crystal & case & theory & remark & result \\
\hline
H at an interstitial site in amorphous In-Ga-Zn oxide (In:Ga:Zn = 1:2:1 at. ratio) & 171-atom model no. 8 & HSE06 (relaxed in HSE06) + transition-state theory with r²SCAN prefactors & a learned potential made the glass; the activation energy is too high, to judge by measurements & activation energy for defect diffusion (charge +1, 100–400 °C) 1.67 eV; log10 of the Arrhenius prefactor of the diffusivity in cm²/s for charge +1 between 100 and 400 °C -0.8 \\
hydrogen interstitial (H_i) in amorphous In-Zn oxide with In:Zn = 5:1 & 174-atom model no. 3 & HISS + transition-state theory with r²SCAN prefactors & a learned potential made the glass; the activation energy is too high, to judge by measurements; corrected for the glass's own relaxation & activation energy for defect diffusion (charge +1, 100–400 °C) 1.14 eV; log10 of the Arrhenius prefactor of the diffusivity in cm²/s for charge +1 between 100 and 400 °C -1.3 \\
V_O in a-In-Ga-Zn-O (In:Ga:Zn = 1:3:6) & 154-atom model no. 8 & HSE06 (relaxed in HSE06) + transition-state theory with r²SCAN prefactors & a learned potential made the glass; not checked against measurements & activation energy for defect diffusion (charge +2, 100–400 °C) 1.10 eV; log10 of the Arrhenius prefactor of the diffusivity in cm²/s for charge +2 between 100 and 400 °C -1.5 \\
vacant O site in amorphous In–Ga oxide (In:Ga = 1:5) & 180-atom model no. 3 & HISS + transition-state theory with r²SCAN prefactors & a learned potential made the glass; not checked against measurements; corrected for the glass's own relaxation & activation energy for defect diffusion (charge +2, 100–400 °C) 2.10 eV; log10 of the Arrhenius prefactor of the diffusivity in cm²/s for charge +2 between 100 and 400 °C -0.9 \\
interstitial H in loosely packed, low-density amorphous InGaZnO$_{4}$ (4.75 g/cm³) & 168-atom model no. 5 & HISS + transition-state theory with r²SCAN prefactors & a learned potential made the glass; the activation energy is too high, to judge by measurements & activation energy for defect diffusion (charge +1, 100–400 °C) 1.58 eV; log10 of the Arrhenius prefactor of the diffusivity in cm²/s for charge +1 between 100 and 400 °C -1.0 \\
hydrogen interstitial (H_i) in amorphous In-Ga oxide with In:Ga = 1:2 & mean of the samples & DD-PBE0 + transition-state theory with r²SCAN prefactors & a learned potential made the glass; the activation energy is too high, to judge by measurements & activation energy for defect diffusion (charge +1, 100–400 °C) 1.38 eV \\
vacant O site in amorphous Ga–Zn oxide (Ga:Zn = 2:1) & 168-atom model no. 1 & DD-PBE0 + transition-state theory with r²SCAN prefactors & a learned potential made the glass; not checked against measurements & activation energy for defect diffusion (charge +2, 100–400 °C) 2.10 eV; log10 of the Arrhenius prefactor of the diffusivity in cm²/s for charge +2 between 100 and 400 °C -1.3 \\
V_O in a-In-Ga-Zn-O (In:Ga:Zn = 2:3:1) & mean of the samples & r²SCAN + transition-state theory & a learned potential made the glass; not checked against measurements & activation energy for defect diffusion (charge +2, 100–400 °C) 1.53 eV \\
hydrogen interstitial (H_i) in amorphous In-Zn oxide with In:Zn = 1:1 & 162-atom model no. 7 & DD-PBE0 + transition-state theory with r²SCAN prefactors & a learned potential made the glass; the activation energy is too high, to judge by measurements & activation energy for defect diffusion (charge +1, 100–400 °C) 1.14 eV; log10 of the Arrhenius prefactor of the diffusivity in cm²/s for charge +1 between 100 and 400 °C -1.5 \\
an O vacancy in amorphous In-Ga-Zn oxide (In:Ga:Zn = 1:1:2) & 162-atom sample no. 4 & r²SCAN + transition-state theory & a learned potential made the glass; not checked against measurements; corrected for the glass's own relaxation & activation energy for defect diffusion (charge +2, 100–400 °C) 1.00 eV; log10 of the Arrhenius prefactor of the diffusivity in cm²/s for charge +2 between 100 and 400 °C -2.0 \\
vacant O site in amorphous In–Zn oxide (In:Zn = 1:5) & 150-atom model no. 5 & HSE06 + transition-state theory with r²SCAN prefactors & a learned potential made the glass; not checked against measurements; the highest saddle's energy is only estimated & activation energy for defect diffusion (charge +2, 100–400 °C) 1.35 eV; log10 of the Arrhenius prefactor of the diffusivity in cm²/s for charge +2 between 100 and 400 °C -0.5 \\
vacant O site in amorphous Ga–Zn oxide (Ga:Zn = 1:5) & mean of the samples & HISS + transition-state theory with r²SCAN prefactors & a learned potential made the glass; not checked against measurements & activation energy for defect diffusion (charge +2, 100–400 °C) 1.62 eV \\
interstitial H in amorphous In-Zn oxide (In:Zn = 1:2) & mean over samples & r²SCAN + transition-state theory & a learned potential made the glass; the activation energy is too high, to judge by measurements & activation energy for defect diffusion (charge +1, 100–400 °C) 1.25 eV \\
vacant O site in amorphous In–Ga oxide (In:Ga = 2:1) & 180-atom model no. 1 & HSE06 (relaxed in HSE06) + transition-state theory with r²SCAN prefactors & a learned potential made the glass; not checked against measurements & activation energy for defect diffusion (charge +2, 100–400 °C) 1.24 eV; log10 of the Arrhenius prefactor of the diffusivity in cm²/s for charge +2 between 100 and 400 °C -0.5 \\
interstitial H in amorphous Ga2O3 & 180-atom sample no. 6 & HSE06 (relaxed in HSE06) + transition-state theory with r²SCAN prefactors & a learned potential made the glass; the activation energy is too high, to judge by measurements & activation energy for defect diffusion (charge +1, 100–400 °C) 1.56 eV; log10 of the Arrhenius prefactor of the diffusivity in cm²/s for charge +1 between 100 and 400 °C -2.0 \\
interstitial H in amorphous In-Ga-Zn oxide (In:Ga:Zn = 5:1:6) & 162-atom sample no. 2 & HISS + transition-state theory with r²SCAN prefactors & a learned potential made the glass; the activation energy is too high, to judge by measurements & activation energy for defect diffusion (charge +1, 100–400 °C) 1.14 eV; log10 of the Arrhenius prefactor of the diffusivity in cm²/s for charge +1 between 100 and 400 °C -0.6 \\
interstitial H in amorphous In-Ga-Zn oxide (In:Ga:Zn = 1:3:2) & 168-atom sample no. 1 & r²SCAN + transition-state theory & a learned potential made the glass; the activation energy is too high, to judge by measurements & activation energy for defect diffusion (charge +1, 100–400 °C) 1.37 eV; log10 of the Arrhenius prefactor of the diffusivity in cm²/s for charge +1 between 100 and 400 °C -1.0 \\
an O vacancy in amorphous In-Ga oxide (In:Ga = 3:1) & mean over samples & r²SCAN + transition-state theory & a learned potential made the glass; not checked against measurements & activation energy for defect diffusion (charge +2, 100–400 °C) 1.39 eV \\
hydrogen interstitial (H_i) in amorphous In-Ga oxide with In:Ga = 1:1 & 180-atom model no. 5 & r²SCAN + transition-state theory & a learned potential made the glass; the activation energy is too high, to judge by measurements & activation energy for defect diffusion (charge +1, 100–400 °C) 1.22 eV; log10 of the Arrhenius prefactor of the diffusivity in cm²/s for charge +1 between 100 and 400 °C -1.2 \\
interstitial H in amorphous In2O3 & 180-atom sample no. 5 & HISS + transition-state theory with r²SCAN prefactors & a learned potential made the glass; the activation energy is too high, to judge by measurements & activation energy for defect diffusion (charge +1, 100–400 °C) 1.45 eV; log10 of the Arrhenius prefactor of the diffusivity in cm²/s for charge +1 between 100 and 400 °C -0.8 \\